Simulation summary

At the r²SCAN+U level, Cs2NaNiF6 in #12 shows a ρ of 4.58 g cm⁻³ and a decomposition energy (negative if stable) of -4 meV atom⁻¹.